Relaxed structures from a DFT study of these cases:
- cleavage on the (310) plane of C (Fd-3m)
- the (310) surface of C (Fd-3m); a cut that shares one atomic plane's atoms between the two sides

They can include metastable forms, forms that only their symmetry keeps from distorting, and reference structures, such as a clean host or a free molecule. Many lattices were held, and may come from another functional. Learned potentials proposed many of the starting structures, and made any amorphous part.

A slab (64 C atoms), relaxed in r2SCAN with the first 18 atoms held:
64
Lattice="3.5584 0 0 0 5.6264 0 0 0 30.5" pbc="T T F"
C 0.89 2.25 13.002
C 1.779 5.064 13.002
C 0 1.125 13.564
C 2.669 3.938 13.564
C 0.89 0 14.127
C 1.779 2.813 14.127
C 2.669 1.688 14.69
C 0 4.501 14.69
C 1.779 0.563 15.252
C 0.89 3.376 15.252
C 0 2.25 15.815
C 2.669 5.064 15.815
C 0.89 1.125 16.378
C 1.779 3.938 16.378
C 0 0 16.94
C 2.669 2.813 16.94
C 1.779 1.688 17.503
C 0.89 4.501 17.503
C 2.165 1.991 6.597
C 2.617 0.664 6.93
C 3.162 2.95 6.88
C 0.882 2.271 7.347
C 1.897 5.18 7.417
C 0.123 1.072 7.905
C 2.636 3.956 7.897
C 1.719 2.861 8.539
C 0.905 5.592 8.462
C 0.011 4.484 9.032
C 2.674 1.695 9.067
C 1.797 0.56 9.619
C 0.871 3.383 9.648
C 3.552 2.25 10.196
C 2.674 5.062 10.173
C 0.889 1.123 10.745
C 1.778 3.943 10.756
C 2.664 2.813 11.319
C 0.004 5.623 11.306
C 1.778 1.686 11.876
C 0.892 4.504 11.878
C 2.669 0.561 12.436
C 0 3.376 12.44
C 2.669 0.562 18.065
C 3.558 3.377 18.069
C 0.89 2.252 18.628
C 1.777 5.061 18.627
C 0.005 1.126 19.186
C 2.664 3.942 19.198
C 0.891 5.622 19.749
C 1.779 2.815 19.759
C 2.675 1.688 20.309
C 3.553 4.503 20.332
C 1.798 0.555 20.856
C 0.872 3.379 20.885
C 3.554 2.243 21.437
C 2.658 5.08 21.472
C 0.95 1.077 21.966
C 1.764 3.973 22.043
C 2.546 2.867 22.599
C 0.032 5.609 22.607
C 0.772 4.384 23.087
C 1.787 1.667 23.157
C 3.066 0.988 23.625
C 0.052 3.274 23.574
C 0.503 1.947 23.908
